First-principles data

Task: estimate the DFT (PBEsol) result for Hf2TaNbSiGe [C2/c] (remark: doubtful: it relaxed to a cell whose proportions differ from the given one's by over 8%).
Answer: ΔE<sub>f</sub> -0.68 eV/atom

Task: estimate the PET-OMAD-S (machine-learned potential) result for LaAgMgCd4 [P4/mmm].
Answer: atomic volume 24.3 Å3/atom